| formula | symmetry | system | functional | ¹¹B quadrupolar coupling constant CQ [MHz] | nuclear quadrupole coupling asymmetry η | Voronoi spin population of the atom [electrons] | PAW-sphere s spin population of the atom [electrons] | p-orbital spin population in the atom's PAW sphere [electrons] |
|---|---|---|---|---|---|---|---|---|
| h-BN | P63/mmc | C on the B site paired with C on the B site (C_B–C_B), at the measured lattice, charge +1, spin 1/2, about C2v symmetry, nucleus: B with 3 N at 1.44 to 1.47 Å, 2.5 Å from the atom with the most spin, mean of 2 alike | HSE | 3.49 | 0.24 | 0.024 | 0.001 | 0.013 |